Computed values

| Compound | Symmetry | Theory | Remark | Enthalpy of formation [eV per atom] | expt. |
|---|---|---|---|---|---|
| Zn$_{2}$Hg$_{2}$S$_{3}$Se | P3m1 | PET-OMat-S (machine-learned potential) | - | -0.42 | - |
| MgPbSe2 | R3m | DFT-PBE | - | -0.78 | - |
| Fe-Co compound Fe$_{3}$Co$_{5}$ | Amm2 | SevenNet-l3i5 (machine-learned potential) | - | -0.07 | - |
| ordered Sc$_{2}$Se$_{1.5}$Te$_{1.5}$ | C2 | DFT-PBEsol | - | -1.31 | - |
| Sr₂RuSnO₆ | I4/m, #87 | LAK | doubtful: it includes the strain energy of another functional's geometry | -2.31 | - |
| Hf-W compound Hf$_{2}$W | Cmmm | DFT-PBEsol | - | 0.16 | - |
| Na-Cd-Pb compound Na$_{2}$CdPb | F$\bar{4}$3m | PBE+D3(BJ) | - | -0.17 | - |
| SnMoS2Se2 | P3m1 | r2SCAN+rVV10 | - | -0.45 | - |
| ZrSiSe | P4/nmm | MACE-MPA-0 (machine-learned potential) | - | -1.09 | - |
| HfZrGe2O8 | C2/m | r2SCAN+D3(BJ) | doubtful: it includes the strain energy of another functional's geometry | -2.56 | - |
| Al2SeS | R3m | r2SCAN+rVV10 | - | -0.93 | - |
| FeB-type HfSi | - | DFT-PBEsol | doubtful: it includes the strain energy of another functional's geometry | -0.89 | formation enthalpy -34 kcal/mol (298 K, listed as formation energy) |